{"formula": "C14H8S2", "sg": "P21/c, no. 14", "case": "at 4 GPa", "xc": "MGGAC", "directionally averaged hole effective mass (harmonic mean) [m_0]": 1.663}
{"formula": "Pb3O4", "sg": "Pbam, no. 55", "case": "+1% biaxial strain in the (001) plane", "xc": "optB88-vdW", "directionally averaged hole effective mass (harmonic mean) [m_0]": 0.824}
{"formula": "wurtzite CdSe", "case": "+4.5% shear strain between [0001] and [11-20]", "xc": "EV93", "directionally averaged hole effective mass (harmonic mean) [m_0]": 0.338, "experimental value": "unstrained CdSe (P63mc): hole mass 0.6 m_e (density-of-states)"}
{"formula": "KSrHgSb", "sg": "P-43m", "xc": "DFT (PBEsol)", "directionally averaged hole effective mass (harmonic mean) [m_0]": 0.358, "VRH shear modulus G [GPa]": 17.43, "E_VRH [GPa]": 42.17, "elastic stiffness coefficient c11 [GPa]": 45.31, "elastic stiffness coefficient c12 [GPa]": 13.65}
{"formula": "C6H14N4O4Se2", "sg": "P-1, no. 2", "xc": "rVV10", "remark": "doubtful", "directionally averaged hole effective mass (harmonic mean) [m_0]": 1.804}
{"formula": "Pb2Sn6Se7S", "sg": "Cm, no. 8", "xc": "rev-vdW-DF2", "directionally averaged hole effective mass (harmonic mean) [m_0]": 0.127}
{"formula": "MgCdS2", "sg": "P3m1, no. 156", "xc": "r2SCAN meta-GGA", "directionally averaged hole effective mass (harmonic mean) [m_0]": 0.583}
{"formula": "1T-HfS2", "sg": "P-3m1", "xc": "DFT-LDA", "directionally averaged hole effective mass (harmonic mean) [m_0]": 0.719}
{"formula": "wurtzite ZnSe", "sg": "P63mc, no. 186", "case": "-0.75% uniaxial strain along [1-100]", "xc": "GLLB-SC", "directionally averaged hole effective mass (harmonic mean) [m_0]": 0.340, "experimental value": "unstrained ZnSe (F-43m): hole mass 0.6 m_e (density-of-states)"}
{"formula": "C6H8B2O4", "sg": "P-1", "xc": "r2SCAN+D3(BJ)", "remark": "doubtful", "directionally averaged hole effective mass (harmonic mean) [m_0]": 1.518}
{"formula": "Ta3NbO10", "sg": "Cm, no. 8", "xc": "r2SCAN meta-GGA", "remark": "doubtful", "directionally averaged hole effective mass (harmonic mean) [m_0]": 2.123}
{"formula": "MgCoGaO4", "sg": "Imma, no. 74", "xc": "BEEF-vdW", "directionally averaged hole effective mass (harmonic mean) [m_0]": 2.867}
{"formula": "BaCaMnO4", "sg": "I4mm, no. 107", "xc": "MS-PBEl", "remark": "doubtful", "directionally averaged hole effective mass (harmonic mean) [m_0]": 1.439}
{"formula": "C4H9NO4Se", "sg": "Pc, no. 7", "xc": "r2SCAN+D3(BJ)", "directionally averaged hole effective mass (harmonic mean) [m_0]": 2.262}
{"formula": "BaSr3O3", "sg": "Imm2", "case": "-0.5% biaxial strain in the (001) plane", "xc": "DFT (PBEsol)", "remark": "doubtful: the gap is so narrow that the bands may be inverted", "directionally averaged hole effective mass (harmonic mean) [m_0]": 0.469}
{"formula": "YBO2Se", "sg": "Cmc21, no. 36", "case": "+1.2% uniaxial strain along [010]", "xc": "DFT (PBEsol)", "remark": "doubtful", "directionally averaged hole effective mass (harmonic mean) [m_0]": 0.664}
{"formula": "C6H22Br4N2Sn", "sg": "P-1, no. 2", "case": "at 1 GPa", "xc": "vdW-DF-cx", "directionally averaged hole effective mass (harmonic mean) [m_0]": 2.291}
{"formula": "SrPtH4", "sg": "Immm, no. 71", "case": "+3.38% shear strain between [001] and [100]", "xc": "DFT-LDA", "directionally averaged hole effective mass (harmonic mean) [m_0]": 0.397, "ΔE vs. the undeformed cell [meV per atom]": 0.657, "shearing stress [GPa]": 0.542}
{"formula": "MgCdZnSe3", "sg": "P63mc, no. 186", "case": "at 6 GPa", "xc": "r2SCAN meta-GGA", "directionally averaged hole effective mass (harmonic mean) [m_0]": 0.512, "median ħω of optical transitions [eV]": 6.330}
{"formula": "Cs3H2F", "sg": "Cmcm", "xc": "rSCAN", "directionally averaged hole effective mass (harmonic mean) [m_0]": 0.962}
{"formula": "CsLuCl2Br2", "sg": "R3m, no. 160", "case": "at 1 GPa", "xc": "r2SCAN+rVV10", "directionally averaged hole effective mass (harmonic mean) [m_0]": 2.236}
{"formula": "C10H6Se2", "sg": "P-1, no. 2", "case": "at 1.5 GPa", "xc": "r2SCAN+D3(BJ)", "directionally averaged hole effective mass (harmonic mean) [m_0]": 1.656}
{"formula": "Ba2Sc2O5", "sg": "P4/mmm", "case": "at 3 GPa", "xc": "r2SCAN meta-GGA", "remark": "doubtful", "directionally averaged hole effective mass (harmonic mean) [m_0]": 1.197}
{"formula": "CsNaZnS2", "sg": "C2/c, no. 15", "case": "+3% uniaxial strain along [100]", "xc": "DFT (PBEsol)", "directionally averaged hole effective mass (harmonic mean) [m_0]": 0.800, "ΔE vs. the undeformed cell [meV per atom]": 0.872, "stress along the uniaxial loading direction (positive for tension) [GPa]": 0.419}
{"formula": "Y4GaScN6", "sg": "C2/m, no. 12", "xc": "mBEEF", "directionally averaged hole effective mass (harmonic mean) [m_0]": 0.458}
{"formula": "C6H7NO3", "sg": "P21/m, no. 11", "xc": "HSE06+D3(BJ)", "remark": "doubtful", "directionally averaged hole effective mass (harmonic mean) [m_0]": 2.425}
{"formula": "Zr6MoWN12", "sg": "Cm, no. 8", "case": "+1.5% uniaxial strain along [010], other dimensions held", "xc": "r2SCAN meta-GGA", "remark": "doubtful", "directionally averaged hole effective mass (harmonic mean) [m_0]": 1.556}
{"formula": "Ga3AlBAs5", "sg": "R3m, no. 160", "xc": "r2SCAN meta-GGA", "remark": "doubtful: the gap is so narrow that the bands may be inverted", "directionally averaged hole effective mass (harmonic mean) [m_0]": 0.142}
{"formula": "BSe", "sg": "R-3m, no. 166", "case": "at 1 GPa", "xc": "rev-vdW-DF2", "directionally averaged hole effective mass (harmonic mean) [m_0]": 0.505}
{"formula": "Ba2OTe", "sg": "P4/nmm, no. 129", "xc": "optB86b-vdW", "directionally averaged hole effective mass (harmonic mean) [m_0]": 0.705, "median ħω of optical transitions [eV]": 5.223}
{"formula": "Sn2S3Se", "sg": "C2/m", "case": "+2% biaxial strain in the (001) plane, other dimensions held", "xc": "r2SCAN+D3(BJ)", "remark": "doubtful", "directionally averaged hole effective mass (harmonic mean) [m_0]": 0.974}
{"formula": "SnZnTe2", "sg": "P63mc, no. 186", "xc": "MVS", "directionally averaged hole effective mass (harmonic mean) [m_0]": 0.284}